Task: estimate the r²SCAN result for Ti3SiO8 (space group I-42m).
Answer: V/N 9.3 A^3/atom

Q: What does PBEsol give for Sc3IrAl3Si2 (space group P-62m)?
A: The shear modulus is 87 GPa and the E-modulus is 210 GPa.

Q: What does r2SCAN+rVV10 give for ordered CdTe0.875S0.125 (space group F-43m)?
A: The V/N is 33.3 A^3/atom.

Task: estimate the PBEsol result for Nb5Sb4 (space group I4/m).
Answer: formation energy from the elements -0.35 eV atom⁻¹

Q: What does Boltzmann equation in the hybrid HSE06 give for mcbirneyite (copper(II) orthovanadate)?
A: The relative coherence contribution to the lattice thermal conductivity at room temperature (HSE06) is 4.88 % and the mean relative phonon linewidth at room temperature (HSE06) is 1.8 %.

Task: estimate the r2SCAN with independent particles and HSE06's gap result for La3YO6 (space group Ia-3) (gap: HSE06, wavelength: 589, thickness: 500).
Answer: polarization-dependent absorption edge shift 0.00 eV, α(589 nm) 0.00 per μm, maximum theoretical power conversion efficiency (PCE) of a solar absorber layer 500 nm thick 0.0 %, IPA optical dielectric constant 3.74 and Vd 37.8

Task: estimate the AMSET without the carriers' screening of phonons (r2SCAN's bands fitted to HSE06's, with spin-orbit coupling) result for LaCdAsO (space group P4/nmm).
Answer: polar optical phonon (POP) fraction of intrinsic hole scattering at 900 K 96 %, p-type power factor anisotropy at 900 K (AMSET, best-axis peak over worst-axis value at the same doping) 48.4, (S²σ)_max for hole doping along the highest-PF axis (AMSET, T = 900 K) 21.7 μW/(cm K²), hole conductivity σp from AMSET (10¹⁹ holes/cm³, 900 K) 11 S/cm and AMSET-calculated mobility at 900 K for a hole concentration of 10¹⁹ cm⁻³ 7 cm²/Vs

Task: estimate the r²SCAN result for ZrVO4 (space group P2/c).
Answer: highest Γ-point phonon frequency without LO–TO splitting 781 cm-1, ratio of strongest-line to total infrared intensity (I_max/I_tot) 17 %, IR intensity of the strongest mode 1465 km/mol per formula unit and ΣI_IR/V (all modes) 138.13 km/mol per Å³

Task: estimate the r²SCAN result for cubic cadmium peroxide.
Answer: volumetric mass density 6.39 g/cm^3, E_compound − E_competing phases 176 meV per atom and cohesive energy per atom 2.90 eV atom⁻¹

Task: estimate the r²SCAN result for Ga2Se5 (space group C2/m).
Answer: ε_inf 8.78

Q: What does r2SCAN, from the optical spectrum give for Cu3Au-type MnPt3?
A: The plasma frequency of the Drude term is 6.27 eV.

Q: What does HSE06 give for layered lithium niobite (remark: without LO-TO splitting)?
A: The maximum zone-center phonon frequency (no LO-TO splitting) is 734 cm-1.